Simulation summary

Calculations on AlGaCo2Mn4 [P1] with r²SCAN yield a ρ_calc of 6.82 g cm⁻³, an atomization energy per atom of 3.78 eV/atom and a density of states at the Fermi level of 0.50 per eV per atom.
With r2SCAN+rVV10, we obtain for BiMgCs [P63/mmc] a net magnetic moment μ of 0.00 μB per atom.